{"compound": "sapphire (Al2O3)", "system": "Mo at an interstitial site, charge 0, atom: Al with 6 O at 1.83 to 2.17 Å and 1 Mo at 2.22 Å, 2.2 Å from the defect", "method": "r2SCAN ΔSCF", "remark": "such values missed their lab check, which had only other elements", "core-level Al 2p binding-energy shift (relative to the perfect crystal) [eV]": -1.01, "initial-state part of the Al 2p shift (relative to the perfect crystal) [eV]": -0.31, "final-state (screening) part of the Al 2p shift (relative to the perfect crystal) [eV]": -0.70}